First-principles data

With DFT-HSE06, we obtain for Br incorporated on the N sublattice (Br_N) in wurtzite GaN in P63mc, No. 186 (q = +2) an isotropic on-site force constant of Br of 11.6 eV/Å².